Formula, Space group, Method, Result
CaO5Pb2, C2/c, HSE06, theoretical E_gap 1.65 eV
OY2, P-3m1, SevenNet-l3i5 (machine-learned potential), mean atomic volume 20.4 Å3/atom